TiRuGe (space group Ima2) by r²SCAN -> net spin moment 0.00 μB per atom
ScSiTe3 (space group R-3) by r2SCAN+D4 -> net spin moment 0.00 μB per atom
monoclinic K4O3Zn (space group C2/m) by r²SCAN -> net spin moment 0.00 μB per atom
rhombohedral NaTe2Y (space group R-3m) by r²SCAN -> net spin moment 0.00 μB per atom
Nb2CoB2 (space group P4/mbm) by r²SCAN -> net spin moment 0.41 μB per atom
orthorhombic CPV3 (space group Cmcm) by r²SCAN -> net spin moment 0.00 μB per atom
Ni3In2Se2 (space group R-3m) by r2SCAN+rVV10 -> net spin moment 0.00 μB per atom
monoclinic Cs2GeS3 (space group C2/m) by r2SCAN+rVV10 -> net spin moment 0.00 μB per atom
triclinic As3S6Sb (space group P-1) by r2SCAN+rVV10 -> net spin moment 0.00 μB per atom
rhombohedral potassium hexafluoroantimonate (KSbF6) (space group R-3) by r2SCAN+rVV10 -> net spin moment 0.00 μB per atom
monoclinic BrIPd (space group P21/c) by HSE06+D3 -> net spin moment 0.00 μB per atom
monoclinic PtSe4Zr (space group P2/c) by r2SCAN+rVV10 -> net spin moment 0.00 μB per atom